Calculated properties

PtTa2Se6, neutral Pt-on-Se antisite (site 2 of 3) in a sheet, 27-atom cell, from the pure elements by PET-OMat-S (machine-learned potential) => defect formation energy 1.89 eV
copper iron selenide [P-42m], neutral Cu monovacancy (6-fold site), 32-atom cell, from the pure elements by PET-OMat-S (machine-learned potential) => defect formation energy 0.49 eV
In6GaAs2Sb5 [Cm], neutral Sb monovacancy (site 5 of 5), 42-atom cell, from the pure elements by r²SCAN (remark: doubtful) => defect formation energy 2.33 eV
SnSi11 [C222], neutral F interstitial, 24-atom cell, Sn-rich by r²SCAN => defect formation energy -1.65 eV